Ba3Ca3InBi2 in P-62m, #189 was studied in DFT (PBE), where its largest local moment equals 0.06 μB, its μ_0M_s equals 0.03 T, its abs((N_↑ − N_↓)/(N_↑ + N_↓)) at EF equals 85 % and its E(lowest non-FM order) − E(FM) equals 6 meV per magnetic atom.